Computed values

We ran r2SCAN+U on the (010) surface plane of CrCa2O4 (space group No. 61) and found that its surface energy is 0.94 J/m2.
We ran r2SCAN+U on the (21-31) surface plane of MnZnSiO4 (space group No. 148) and found that its surface energy is 0.98 J/m2.
We ran r²SCAN on the (110) surface plane of Co5MgSc12 (space group No. 71) and found that its surface energy is 1.29 J/m2.
We ran r²SCAN on the (100) surface plane of AgPSe (space group No. 62) and found that its surface energy is 0.22 J/m2.